DFT results

(2×2)-O/Ru(0001) (0.25 ML, hcp hollow), Br atom (in Br3Ti; bonded to Ti, and to Ru of the surface) of reacted TiBr4 (split into Br3Ti (on O and Ru) and Br (on Ru)), coverage 0.99 per nm²
functional: PBEsol ΔSCF on r2SCAN+rVV10 geometries
remark: not checked against measurements; other products may be lower
ΔBE(Br 3d5/2) vs. Br bonded to Ti in TiBr₄(g) (adsorbate-free surface work function Φ added): -1.70 eV

Ir(111) with one fcc-bound O atom per four top-layer Ir atoms (2×2 periodicity), Br atom (in Br3Ti; bonded to Ti, and to Ir of the surface; one of 2 alike) of reacted TiBr4 (split into Br3Ti (on Ir and O) and Br (on Ir)), coverage 0.98 per nm²
functional: PBEsol ΔSCF on r2SCAN+rVV10 geometries
remark: not checked against measurements; other products may be lower
ΔBE(Br 3d5/2) vs. Br bonded to Ti in TiBr₄(g) (adsorbate-free surface work function Φ added): -2.03 eV

hydroxylated wurtzite ZnO(0001) (5.6 bridging OH/nm²), Br atom (in Br3Sn; bonded to Sn, and to Zn of the surface; one of 2 alike) of the adsorbed product of the step O-H* + SnBr4 → O-SnBr3* + HBr, coverage 0.92 per nm²
functional: r2SCAN ΔSCF on r2SCAN+rVV10 geometries
remark: not checked against measurements; the slab has an unscreened polarization field; the product may have lower forms
EB(Br 3d5/2) − EB(Br 3d5/2, Br bonded to Sn in SnBr₄ gas): -4.08 eV
initial-state contribution to the Br 3d5/2 core-level shift relative to Br bonded to Sn in gas-phase SnBr₄: -2.76 eV
final-state effect on the Br 3d5/2 core-electron binding energy shift from Br bonded to Sn in gaseous SnBr₄: -1.32 eV

bare Si(111) reconstructed 2×2 with adatoms and rest atoms, Br atom (bonded to Si of the surface) of reacted HBr (split into Br (on Si) and H (on Si)), coverage 0.65 per nm²
functional: r2SCAN ΔSCF on r2SCAN+rVV10 geometries
remark: not checked against measurements; the real surface's full reconstruction is left out; other products may be lower
EB(Br 3d5/2) − EB(Br 3d5/2, Br bonded to H in HBr gas): -3.46 eV
initial-state contribution to the Br 3d5/2 core-level shift relative to Br bonded to H in gas-phase HBr: -0.42 eV
final-state effect on the Br 3d5/2 core-electron binding energy shift from Br bonded to H in gaseous HBr: -3.04 eV

GaN(10-10) with one NH₂ on each surface Ga atom and one H on each surface N atom, Br atom (no bond to the surface; accepting 5 H bonds from N) of reacted HBr (split into Br (with no bond to the surface) and H (on N)), coverage 1.01 per nm²
functional: HSE06 ΔSCF on r2SCAN+rVV10 geometries
remark: not checked against measurements; other products may be lower
EB(Br 3d5/2) − EB(Br 3d5/2, Br bonded to H in HBr gas): -5.54 eV